First-principles data

* Fe3Co2Ni intermetallic (P-3m1, no. 164), (11-20) facet, d_slab = 6.0 Å: SevenNet-l3i5 (machine-learned potential) surface energy 2.9 J/m²
* β-Nb2N, (10-10) facet, d_slab = 9.1 Å: DFT (r2SCAN) (remark: doubtful: it includes the strain energy of another functional's geometry) surface energy 2.8 J/m²
* cesium chromium sulfide CsCrS2 (R-3m, no. 166), (11-20) facet, d_slab = 3.7 Å: DFT (PBEsol) surface energy 0.2 J/m²
* SrAu2 intermetallic (P6/mmm, no. 191), (11-20) facet, d_slab = 4.8 Å: r²SCAN+rVV10 (remark: doubtful: it includes the strain energy of another functional's geometry) surface energy 1.0 J/m²
* CuP2 (P21/c), (001) surface, 7.0 Å film: MACE-MPA-0 (machine-learned potential) surface energy 0.9 J/m²
* GeSiO4 (Pmn21), (100) surface, 5.5 Å film: rigid-ion Morse (force field) surface energy 1.3 J/m²
* ZrTaMo intermetallic (Cmmm, no. 65), (010) facet, d_slab = 20.8 Å: SevenNet-l3i5 (machine-learned potential) surface energy 1.3 J/m²
* LiI (P63mc), (10-10) surface, 7.9 Å film: PBE+D2 (remark: doubtful: it includes the strain energy of another functional's geometry) surface energy 0.2 J/m²
* aluminum antimonide AlSb (F-43m, no. 216), (110) facet, d_slab = 4.4 Å: r²SCAN+rVV10 (remark: doubtful: it includes the strain energy of another functional's geometry) surface energy 0.6 J/m²
* AlBAsSb (R3m, no. 160), (11-20) facet, d_slab = 3.9 Å: DFT (PBE) surface energy 0.1 J/m²
* ThCr2Si2-type BaNi2As2, (101) facet, d_slab = 11.6 Å: PW91 (remark: doubtful: it includes the strain energy of another functional's geometry) surface energy 0.6 J/m²
* scandium aluminum oxide ScAlO3 (R3c, no. 161), (11-20) facet, d_slab = 7.7 Å: SevenNet-l3i5 (machine-learned potential) surface energy 1.4 J/m²